Simulation summary

gas-phase dissociation BCl3(NHMe2) → BCl2(NHMe2) + Cl by ωB97M-V//ωB97X-D3(BJ) (remark: not checked against measurements) -> bond strength (BDE, 0 K) 5.09 eV